First-principles data

[r2SCAN on HSE06 geometries] monoclinic gallium oxide, N interstitial (Nᵢ), charge +2, spin 1/2, about C1 symmetry, nucleus: Ga with 6 O at 1.89 to 2.21 Å, 2.78 Å from the atom with the most spin: quadrupole coupling eQVzz/h of ⁶⁹Ga = 19.4 MHz, net spin on the atom (in its Voronoi cell) = 0.005 electrons